Simulation summary

When holes in alpha-Zr2O(PO4)2 (C2/m) is calculated with r2SCAN + spin-orbit coupling, the Seebeck coefficient at 900 K and a carrier concentration of 1e+18 cm⁻³ is 818 μV/K, the Seebeck coefficient at 900 K and a carrier concentration of 1e+19 cm⁻³ is 619 μV/K, the Seebeck coefficient at 900 K and a carrier concentration of 1e+20 cm⁻³ is 421 μV/K and the Seebeck coefficient at 900 K and a carrier concentration of 1e+21 cm⁻³ is 224 μV/K. We ran HSE06 + spin-orbit coupling on holes in MgAg2P2S6 (#15) and found that its Seebeck coefficient at 900 K and a carrier concentration of 1e+18 cm⁻³ is 771 μV/K, its Seebeck coefficient at 900 K and a carrier concentration of 1e+19 cm⁻³ is 573 μV/K, its Seebeck coefficient at 900 K and a carrier concentration of 1e+20 cm⁻³ is 376 μV/K and its Seebeck coefficient at 900 K and a carrier concentration of 1e+21 cm⁻³ is 187 μV/K. When holes in HfMgBi2O6 (#146) is calculated with r2SCAN + spin-orbit coupling, the Seebeck coefficient at 900 K and a carrier concentration of 1e+18 cm⁻³ is 862 μV/K, the Seebeck coefficient at 900 K and a carrier concentration of 1e+19 cm⁻³ is 663 μV/K, the Seebeck coefficient at 900 K and a carrier concentration of 1e+20 cm⁻³ is 464 μV/K and the Seebeck coefficient at 900 K and a carrier concentration of 1e+21 cm⁻³ is 264 μV/K. We ran HSE06 + spin-orbit coupling on CB electrons in AlGaSbAs (#160) and found that its Seebeck coefficient at 900 K and a carrier concentration of 1e+18 cm⁻³ is -66 μV/K and its Seebeck coefficient at 900 K and a carrier concentration of 1e+19 cm⁻³ is -106 μV/K. When holes in TiIn2O5 (#62) is calculated with r2SCAN + spin-orbit coupling (remark: The holes are so heavy that they may hop rather than move in bands, which the calculation assumes), the Seebeck coefficient at 900 K and a carrier concentration of 1e+18 cm⁻³ is 904 μV/K, the Seebeck coefficient at 900 K and a carrier concentration of 1e+19 cm⁻³ is 706 μV/K, the Seebeck coefficient at 900 K and a carrier concentration of 1e+20 cm⁻³ is 508 μV/K and the Seebeck coefficient at 900 K and a carrier concentration of 1e+21 cm⁻³ is 310 μV/K. We ran HSE06 + spin-orbit coupling on holes in Y2VO4(AsO4) (I-4m2) and found that its Seebeck coefficient at 900 K and a carrier concentration of 1e+18 cm⁻³ is 869 μV/K, its Seebeck coefficient at 900 K and a carrier concentration of 1e+19 cm⁻³ is 670 μV/K, its Seebeck coefficient at 900 K and a carrier concentration of 1e+20 cm⁻³ is 472 μV/K and its Seebeck coefficient at 900 K and a carrier concentration of 1e+21 cm⁻³ is 278 μV/K. We ran HSE06 + spin-orbit coupling on CB electrons in ScO2 (#12) and found that its Seebeck coefficient at 900 K and a carrier concentration of 1e+18 cm⁻³ is -786 μV/K, its Seebeck coefficient at 900 K and a carrier concentration of 1e+19 cm⁻³ is -588 μV/K, its Seebeck coefficient at 900 K and a carrier concentration of 1e+20 cm⁻³ is -390 μV/K and its Seebeck coefficient at 900 K and a carrier concentration of 1e+21 cm⁻³ is -196 μV/K. When CB electrons in GaRh2Ta2Sb (#122) is calculated with r2SCAN + spin-orbit coupling (remark: The undoped crystal's own electrons and holes change the coefficient by 10 μV/K or more up to 10¹⁸ per cm³ at 900 K, and the second set's often at heavier doping and lower temperature too. Those values hang on the gap, and on giving electrons and holes the same relaxation time. HSE06 gives these bands a gap of 1.27 eV), the Seebeck coefficient at 900 K and a carrier concentration of 1e+18 cm⁻³ is -502 μV/K, the Seebeck coefficient at 900 K and a carrier concentration of 1e+19 cm⁻³ is -411 μV/K, the Seebeck coefficient at 900 K and a carrier concentration of 1e+20 cm⁻³ is -224 μV/K and the Seebeck coefficient at 900 K and a carrier concentration of 1e+21 cm⁻³ is -75 μV/K. We ran r2SCAN + spin-orbit coupling on CB electrons in Ga7Pt3 (#229) (remark: The undoped crystal's own electrons and holes change the coefficient by 10 μV/K or more up to 10²¹ per cm³ at 300 K, up to 10²¹ at 600 K and up to 10²¹ at 900 K, and the second set's often at heavier doping and lower temperature too. Those values, of which some even have their sign reversed, hang on the overlap, and on giving electrons and holes the same relaxation time. HSE06 gives these bands no gap) and found that its Seebeck coefficient at 900 K and a carrier concentration of 1e+18 cm⁻³ is -1 μV/K, its Seebeck coefficient at 900 K and a carrier concentration of 1e+19 cm⁻³ is -1 μV/K, its Seebeck coefficient at 900 K and a carrier concentration of 1e+20 cm⁻³ is 0 μV/K and its Seebeck coefficient at 900 K and a carrier concentration of 1e+21 cm⁻³ is 3 μV/K. When holes in monoclinic BiSrO3 is calculated with HSE06 + spin-orbit coupling, the Seebeck coefficient at 900 K and a carrier concentration of 1e+18 cm⁻³ is 638 μV/K, the Seebeck coefficient at 900 K and a carrier concentration of 1e+19 cm⁻³ is 540 μV/K, the Seebeck coefficient at 900 K and a carrier concentration of 1e+20 cm⁻³ is 343 μV/K and the Seebeck coefficient at 900 K and a carrier concentration of 1e+21 cm⁻³ is 147 μV/K. When CB electrons in ZnSr3Sb2O9 (#164) is calculated with r2SCAN + spin-orbit coupling, the Seebeck coefficient at 900 K and a carrier concentration of 1e+18 cm⁻³ is -456 μV/K, the Seebeck coefficient at 900 K and a carrier concentration of 1e+19 cm⁻³ is -262 μV/K and the Seebeck coefficient at 900 K and a carrier concentration of 1e+20 cm⁻³ is -101 μV/K. When holes in calcium ferrite-type MgAl2O4 (Pnma) is calculated with r2SCAN + spin-orbit coupling, the Seebeck coefficient at 900 K and a carrier concentration of 1e+18 cm⁻³ is 855 μV/K, the Seebeck coefficient at 900 K and a carrier concentration of 1e+19 cm⁻³ is 656 μV/K, the Seebeck coefficient at 900 K and a carrier concentration of 1e+20 cm⁻³ is 458 μV/K and the Seebeck coefficient at 900 K and a carrier concentration of 1e+21 cm⁻³ is 259 μV/K.